DFT results

1. W₃NbSe₂S₂Te₄ (No. 6), I_Te defect (site 2 of 4), dopant: I, 25%: optB88-vdW DOS within ~0.4 eV of E_F 0.474 states/eV per atom
2. AgAuNiPd (No. 8): r²SCAN+rVV10 (remark: doubtful) DOS within ~0.4 eV of E_F 0.652 states/eV per atom, spin polarization near the Fermi level -53.61 %
3. nickel cobalt sulfide (No. 227), P_S defect, dopant: P, 6.25%: r2SCAN meta-GGA DOS within ~0.4 eV of E_F 0.547 states/eV per atom
4. In2GaSb3 (P3m1), neutral Sb vacancy (next to 3 Ga and 1 In), 24-atom cell: r²SCAN+SOC (remark: doubtful) DOS within ~0.4 eV of E_F 0.150 states/eV per atom
5. ZnCuO₂ (No. 156), Zn_Cu× defect (site 3 of 3), periodic cell with 48 atoms: r²SCAN+D3(BJ) DOS within ~0.4 eV of E_F 0.653 states/eV per atom
6. R8 germanium, V_Ge× defect (site 1 of 2), periodic cell with 32 atoms: DFT (PBE) DOS within ~0.4 eV of E_F 0.249 states/eV per atom
7. ThCr2Si2-type BaRh2As2 (I4/mmm): DFT (PBE) DOS within ~0.4 eV of E_F 0.680 states/eV per atom
8. dihafnium silicide (No. 140), V_Hf× defect, periodic cell with 24 atoms: DFT-LDA DOS within ~0.4 eV of E_F 0.668 states/eV per atom
9. TaTiSi₄ (No. 12): r2SCAN meta-GGA DOS within ~0.4 eV of E_F 0.385 states/eV per atom
10. Ti₂ZrHfN₄ (No. 12), V_N× defect (next to 2 Hf, 3 Ti and 1 Zr), periodic cell with 32 atoms: r2SCAN meta-GGA DOS within ~0.4 eV of E_F 0.394 states/eV per atom
11. ordered Ta₀.₆Nb₀.₄Si (No. 71): DFT (PBEsol) DOS within ~0.4 eV of E_F 0.617 states/eV per atom
12. Co₂Nb (No. 227), V_Co× defect, periodic cell with 24 atoms: DFT (PBEsol) DOS within ~0.4 eV of E_F 1.525 states/eV per atom
13. ZrTiGe₂Si₂ (No. 22): DFT-LDA DOS within ~0.4 eV of E_F 0.377 states/eV per atom
14. Ge2Si3C3Sn2 (R3m), In substituting for Ge (site 2 of 2), 25% In: PBE+rVV10L DOS within ~0.4 eV of E_F 0.132 states/eV per atom
15. NiCoSi₄ (No. 166), Pt_Co defect, 1-in-4 replacement: revPBE DOS within ~0.4 eV of E_F 0.229 states/eV per atom
16. NbSb₂O₇F (No. 65): DFT (PBEsol) (remark: doubtful) DOS within ~0.4 eV of E_F 0.058 states/eV per atom